At the r2SCAN+rVV10 level, Be2Ge2As3P (C2) shows a bulk modulus of 82 GPa.
At the r2SCAN+rVV10 level, Y4Al2O (I4/mmm) shows a bulk modulus of 72 GPa.
At the r2SCAN level, Sr6MnO8 (Fm-3m) shows a bulk modulus of 98 GPa.
According to LDA, Ni3Pt4Ga (I4/mmm) has a bulk modulus of 262 GPa.
At the r2SCAN+U level, Ba7Cu24CoO32 (Fmm2) shows a bulk modulus of 83 GPa.
According to r2SCAN+U, NaFe(SeO3)2 (Pna2_1) has a bulk modulus of 47 GPa.
At the r2SCAN level, Ti2WGa (Fm-3m) shows a bulk modulus of 170 GPa.
At the r2SCAN level, Ti3GeO (Cmcm) shows a bulk modulus of 176 GPa.